Within r2SCAN with HSE06 band edges, an Au_Zn center in orthorhombic MgZnO2 in Pmc21, no. 26 (ordered alloy) (remark: this method missed its lab check) is found to have a highest stable charge state of 2 e and a minimum stable charge state of -1 e.

A Bi_Pb center in rock-salt PbS was studied in HSE (remark: a further charge may be stable; this method missed its lab check), where its highest stable charge state equals 1 e and its minimum stable charge state equals 0.00 e.